the CdZnO₂(112̄0) surface in No. 156 (film thickness 10.1 Å) was studied in DFT (r2SCAN), where its surface formation energy equals 0.8 J/m^2.
A neutral Mo_{Te} center in MoSTe in No. 164 (24-atom supercell, +3% in-plane biaxial strain, (0001)-oriented in the ordered crystal's frame) was studied in rev-vdW-DF2, where its calculated energy gap between occupied and unoccupied states equals 0.000 eV.
Within WC, a neutral Y vacancy in YSc4N5 in I4/m (40-atom cell, from the pure elements) (remark: doubtful: it includes the strain energy of another functional's geometry) is found to have a formation enthalpy of 8.9 eV.
A Ba_{K} center in KNiPS₄ in No. 136 (1/4 substitution) was studied in RPBE, where its cell spin magnetic moment equals 1 μ_B and its maximum spin magnetic moment on a single atom equals 0.282 μ_B.
the GaAlAs₂(100) surface in No. 31 (film thickness 4.1 Å) was studied in DFT-PBE, where its surface formation energy equals 0.5 J/m^2.
hexagonal Ta₂N in No. 162 was studied in DFT (r2SCAN), where its N(E) within ~0.2 eV of EF equals 0.318 states/eV per atom.
the ScInAlN₃(112̄0) surface in No. 156 (film thickness 9.4 Å) was studied in HSE03, where its conduction band minimum below the vacuum level equals 3.6 eV.
Within PET-OMat-S (machine-learned potential), CoNi₃GeSi₃ in No. 6 is found to have a VRH shear modulus G of 66.78 GPa, a modulus of elasticity (Hill average) of 176.4 GPa, a highest Γ-point phonon frequency of the simulation cell of 401.0 cm^-1, a ν (Hill average) of 0.321, a polycrystalline P-wave velocity of 6.208 km s⁻¹ and a transverse wave speed cT in a polycrystalline solid of 3.190 km s⁻¹.
the Cu₂As(100) surface in No. 129 (film thickness 3.8 Å) was studied in DFT (r2SCAN), where its mean nearest-neighbour (NN) spacing equals 2.418 Å, its vertical distance between the film's topmost and bottommost nuclei equals 2.443 Å and its min. internuclear distance equals 2.413 Å.
Within hybrid DFT (HSE06), a neutral Sn_{Ge} center (site 6 of 6) in SnSi₅Ge₆ in No. 156 (36-atom simulation cell) is found to have a calculated width of the largest electronic gap close to EF of 0.442 eV and a calculated energy gap between occupied and unoccupied states of 0.442 eV.
Within DFT-PBEsol, the (11-20) surface of ZrNbN2 in P-6m2 (6.1 Å film) is found to have a N(E) within ~0.2 eV of EF of 0.537 states/eV per atom.
In₃Ga₂As₅ in No. 8 was studied in PET-OMAD-S (machine-learned potential), where its E_f equals -0.2 eV per atom.